Computed values

We ran r²SCAN on a Ga atom (bonded to 4 O; 3.62 Å from the defect) at an O vacancy (charge +2; the missing O was bonded to 2 In and 2 Zn; nearest metals In at 2.3 Å, In at 2.5 Å, Zn at 2.5 Å, Zn at 2.7 Å and Zn at 2.8 Å) in amorphous In-Ga-Zn-O (In:Ga:Zn = 5:1:3) (remark: such values missed their lab check; a learned potential made the glass; includes a lasting rearrangement of the glass; the sign means little, as η is near 1) and found that its quadrupole coupling C_Q of ⁷¹Ga is 20.3 MHz and its field-gradient asymmetry η is 0.93.
We ran PBEsol ΔSCF on r²SCAN+rVV10 geometries on an F atom (bonded to Al of the surface) of reacted hexafluoroacetylacetone (enol) (split into C5H2F5O2 (on Al and N) and F (on Al)) on pristine AlN(10-10) (coverage 1.08 per nm²) (remark: its lab check passed, but had no case like this; other products may be lower) and found that its core-level F 1s binding energy (from the vacuum level of the adsorbate-free surface, calibrated to one measured line) is 688.78 eV.
We ran optB86b-vdW on r²SCAN geometries on Ca on Mo's site in Mo [Im-3m] (remark: not checked against measurements) and found that its solution energy (against bulk Ca) is 2.38 eV.
When an O atom (neighbours Ga at 1.85 Å (which has 4 O), Ga at 1.96 Å (5 O), In at 2.09 Å (6 O)) in amorphous In-Ga-Zn-O (In:Ga:Zn = 2:2:1) (defect-free, quenched sample 6, 1 eV broadening, energy scale calibrated to ZnO's measured peak) is calculated with r²SCAN with half a core hole (remark: such values missed their lab check; a learned potential made the glass), the onset of the O K-edge absorption (where the cross-section reaches 0.25 Mb) is 532.43 eV, the centroid of the O K-edge absorption (over 528 to 548 eV) is 539.16 eV, the peak energy of the O K-edge absorption (1st of 4 peaks) is 534.5 eV, the peak energy of the O K-edge absorption (2nd of 4 peaks) is 538.4 eV, the peak energy of the O K-edge absorption (3rd of 4 peaks) is 540.9 eV and the peak energy of the O K-edge absorption (4th of 4 peaks) is 544.1 eV.
We ran r²SCAN on H-decorated In_Si near the (001) Si–Si4O5N2 interface (3.4 Å into the Si from interface 1) (remark: one site in one model; shallow levels aren't counted) and found that its stable charge across the gap of Si is 0.00 e.
We ran rev-vdW-DF2 on subsurface interstitial H under the stepped Rh(211) surface (1.4 H atoms/nm², most stable site up to 2.15 Å deep) and found that its height of H above the clean surface's top atoms is -1.98 Å, its distance from H to the nearest Rh is 1.82 Å and its Bader charge of H is -0.07 e.
We ran r²SCAN+rVV10 on the etch step *AsH + HF(g) → F (on 1 Ga) + *AsH-H (HF splitting its H-F bond; once the site has reacted with 1 HF) on clean GaAs(110) (1.35 nm² cell) (remark: charges from the smooth valence density) and found that its total Bader charge of the atoms that came from the gas (at the transition state) is -0.43 e and its total Bader charge of the atoms that came from the gas (with the products adsorbed) is -0.96 e.
We ran transition-state theory on RPBE with r²SCAN+rVV10's prefactor on a single Sb adatom on Pt(111) (remark: the same calculation in r2SCAN+rVV10 missed its lab check on barriers) and found that its rate per path of hopping in the easiest direction (25 °C) is 1.2e+08 s⁻¹, its rate per path of hopping in the easiest direction (100 °C) is 9e+08 s⁻¹, its rate per path of hopping in the easiest direction (250 °C) is 8.7e+09 s⁻¹ and its rate per path of hopping in the easiest direction (400 °C) is 3.1e+10 s⁻¹.